First-principles data

1. bare, unpassivated amorphous InGaZnO4, Si atom (in C6H18N3Si; bonded to 3 N, and to O of the surface) of reacted SiH(NMe2)3 (split into C6H18N3Si (on O and Zn) and H (on Ga)), areal coverage of 0.86 per square nanometer: r²SCAN ΔSCF on r²SCAN+rVV10 geometries (remark: its lab check passed, but had no case like this; one small patch, and a learned potential made the glass; other products may be lower) Si 2p3/2 BE (vs. E_vac of the adsorbate-free surface, one-point calibration to experiment) 107.48 eV
2. amorphous SiO2 with 4.1 OH per 100 Å² of surface, reaction O-H* + MoO2Cl2 → O-MoO2Cl* + HCl at a full inhibitor layer of (diethylamino)trimethylsilane (bound by SiMe3(NEt2) + H* → SiC3H9* + C4H11N; 2.8 per nm²), 1.45 nm² surface unit cell, gas-phase pressure of 10 Pa: transition-state theory on optB88-vdW//r²SCAN+rVV10 (remark: not checked against measurements; one patch of a glass that a learned potential made; the slab has a lower form; with estimated vibrations) log10 of net reaction events per site per second at 250 °C, disregarding competing reactions -7.7, log10 of net reaction events per site per second at 400 °C, disregarding competing reactions -6.3, log10 of net reaction events per site per second at 550 °C, disregarding competing reactions -5.3